DFT results

* monoclinic InGaZnO4 (indium gallium zinc oxide) (space group P2/m), substitutional nitrogen on the oxygen site complexed with substitutional nitrogen on the oxygen site, Ga and Zn ordered in rows, charge +3, spin 1/2, on the O site with 2 Ga and 2 Zn at a mean 1.99 Å and the O site with 1 Ga and 3 In at a mean 2.15 Å, about Cs symmetry, nucleus: Zn with 3 O at 1.92 to 1.94 Å, 3.22 Å from the atom with the most spin, mean of 2 alike: HSE06 (remark: the isotropic part lacks core polarization) isotropic hyperfine coupling constant of ⁶⁷Zn 3.83 MHz, ⁶⁷Zn anisotropic hyperfine constant b (A∥ = a + 2b) 1.18 MHz
* wurtzite zinc monoxide (space group P63mc), substitutional copper on the zinc site complexed with a zinc vacancy defect, charge -1, spin 1, about Cs symmetry, nucleus: Zn with 4 O at 1.96 to 2.01 Å, 3.28 Å from the atom with the most spin, mean of 2 alike: PBEsol on HSE06 geometries (remark: the isotropic part lacks core polarization) isotropic hyperfine coupling constant of ⁶⁷Zn -2.17 MHz, ⁶⁷Zn anisotropic hyperfine constant b (A∥ = a + 2b) -0.39 MHz
* diamond cubic Si (space group Fd-3m), Zn on Si's site next to interstitial F, charge +1, spin 1, about Cs symmetry, nucleus: Zn with 1 F at 2.09 Å and 3 Si at 2.42 to 2.44 Å, part of the defect, 2.44 Å from the atom with the most spin: r²SCAN on HSE06 geometries (remark: the ground state is unsure; not fully relaxed; sensitive to the k-mesh; the isotropic part lacks core polarization) isotropic hyperfine coupling constant of ⁶⁷Zn -24.1 MHz, ⁶⁷Zn anisotropic hyperfine constant b (A∥ = a + 2b) -5.16 MHz